First-principles data

At the PBE level, a sheet of Si₄H (Cl substituted for the outermost H atoms) shows an electron affinity of 4.84 eV.
At the LDA level, a (11-20)-oriented surface of InAl₄Sb₅ (R3m, rhombohedral) (slab thickness = 8.8 Å) shows an electron affinity of 4.26 eV.
At the r2SCAN+rVV10 level, a sheet of chromium silicon tritelluride (R-3, rhombohedral) (layer number N = 1) (remark: doubtful: the k-points may have missed a band edge, or a crossing of bands) shows an electron affinity of 4.32 eV.
At the HSE06 level, a (100)-oriented surface of In₃PAs₂ (Imm2, orthorhombic) (slab thickness = 8.5 Å) shows an electron affinity of 3.68 eV.
According to PBE+D3(BJ), the (11-20) surface of Cd2Hg2SeTe3 (R3m) (4.6 Å film) has an electron affinity of 3.49 eV.
At the HSE06 level, a (110)-oriented surface of zinc-blende cadmium(II) telluride (F-43m, cubic) (slab thickness = 6.8 Å) shows an electron affinity of 3.39 eV. Experiment gives CdTe (zinc blende, F-43m) an electron affinity of 4.3 eV.
At the PBE level, a (100)-oriented surface of CdZn₂S₃ (I-4m2, tetragonal) (slab thickness = 3.9 Å) shows an electron affinity of 3.61 eV.
According to LDA, the (010) surface of Ta2O5 (Pmmn) (13.1 Å film) has an electron affinity of 4.87 eV. Measurements on Ta2O5 (phase not stated) find an electron affinity of 3.3 eV.
According to PBEsol, the (001) surface of BiS2 (C2/m) (4.4 Å film) has an electron affinity of 4.09 eV.
According to HSE06@PBE, the (11-20) surface of InGaN2 (P3m1) (6.7 Å film) has an electron affinity of 4.39 eV.
At the BLYP level, Si substituting for C in a sheet of C (1 in 32) (remark: doubtful) shows an electron affinity of 3.95 eV.
At the HSE06@PBE level, a sheet of rhombohedral bismuth(III) iodide (2 monolayers) shows an electron affinity of 3.71 eV.
According to revPBE, a (110)-oriented surface of Sn₂GeSi (C2/m, monoclinic) (H-terminated 12.2 Å slab) has an electron affinity of 3.69 eV.
According to LDA, a sheet of InGaSe2 (P63mc) (1 layer) (remark: doubtful) has an electron affinity of 4.83 eV.
At the r2SCAN level, a (11-20)-oriented surface of aluminium monoxycarbide (P-6m2, hexagonal) (slab thickness = 8.7 Å) shows an electron affinity of 2.63 eV.
At the PBE level, a (11-20)-oriented surface of AlYO₃ (P3m1, trigonal) (slab thickness = 9.9 Å) shows an electron affinity of 1.79 eV.
According to HSE06@PBE, a sheet of HfZrP₂Cl₂ (Pm, monoclinic) (2 monolayers) (remark: doubtful) has an electron affinity of 5.03 eV.
According to HSE06@PBE, a (10-11)-oriented surface of α-gallium sesquioxide (slab thickness = 6.3 Å) has an electron affinity of 4.93 eV. Measurements on Ga2O3 (C2/m) find an electron affinity of 4 eV (approximate).
At the LDA level, a sheet of SbAsN2 (remark: doubtful: it relaxed to a cell whose proportions differ from the given one's by over 8%) shows an electron affinity of 3.06 eV.
At the PBE level, a (11-20)-oriented surface of Ga₅PAs₄ (R3m, rhombohedral) (slab thickness = 4.0 Å) shows an electron affinity of 3.70 eV.
At the optB88-vdW level, a (11-20)-oriented surface of Ga₂Al₃As₄Sb (R3m, rhombohedral) (slab thickness = 4.1 Å) shows an electron affinity of 3.83 eV.
According to vdW-DF-cx, a (11-20)-oriented surface of MgSnAs₂ (R3m, rhombohedral) (slab thickness = 8.7 Å) has an electron affinity of 4.63 eV.
According to PBEsol, a (010)-oriented surface of InGa₃As₃Sb (Cm, monoclinic) (slab thickness = 6.3 Å) has an electron affinity of 4.77 eV.
According to HSEsol, a (100) film of TiO2 (about 12 Å thick) has an electron affinity of 3.91 eV.
At the PBEsol level, the (010) surface of Y3AlO6 (Cm) (5.2 Å film) shows an electron affinity of 2.03 eV.
According to PBEsol+D3, a (11-20)-oriented surface of 2H delafossite copper indium oxide (slab thickness = 5.0 Å) has an electron affinity of 4.40 eV.
At the PBE+D3(BJ) level, a (0001)-oriented surface of hexagonal lutetium sesquioxide (slab thickness = 17.3 Å) shows an electron affinity of 2.71 eV. Experiment gives Lu2O3 (Ia-3) an electron affinity of 2 eV.
At the PBE level, a (11-20)-oriented surface of sodium metaniobate (R3c, rhombohedral) (slab thickness = 8.2 Å) shows an electron affinity of 4.32 eV.
At the SCAN level, a (001)-oriented surface of α-cristobalite germanium(IV) oxide (P4₁2₁2, tetragonal) (slab thickness = 5.5 Å) shows an electron affinity of 6.21 eV.
According to rSCAN, a sheet of SnPtSe₄ (C2/m, monoclinic) (layer number N = 1) has an electron affinity of 4.80 eV.
According to rev-vdW-DF2, a sheet of GeBi₂Te₄ (R-3m, rhombohedral) (2 monolayers) has an electron affinity of 4.42 eV.
According to PBEsol, a (010)-oriented surface of alumotantite (aluminum orthotantalate) (slab thickness = 16.9 Å) has an electron affinity of 3.87 eV.